intermetallic Ni6GaAl5 (Cmmm), (010) face, 6.1 Å thick layer
functional: r²SCAN
mean distance to the nearest neighbour: 2.433 Å
distance between the film's outermost nuclei: 4.285 Å
shortest distance between two atoms: 2.380 Å